HSE06 on r2SCAN geometries predicts that an O atom (neighbours Zn at 1.97 Å (which has 4 O), In at 2.02 Å (5 O), In at 2.11 Å (5 O); H at 1.98 Å; 1.98 Å from the defect) with the most spin in its sphere at interstitial H (charge 0; as H on metal; nearest metals In at 2.1 Å, In at 2.7 Å, In at 2.8 Å, Zn at 3.0 Å and In at 3.4 Å) in amorphous InGaZnO4 of low density (5.53 g/cm³) (remark: a learned potential made the glass; this form is never the stable one in HSE06) has an isotropic ¹⁷O hyperfine coupling of -60.0 MHz, a principal ¹⁷O hyperfine value (smallest in size) of -7.0 MHz, a principal ¹⁷O hyperfine value (middle in size) of -8.0 MHz and a principal ¹⁷O hyperfine value (largest in size) of -165 MHz.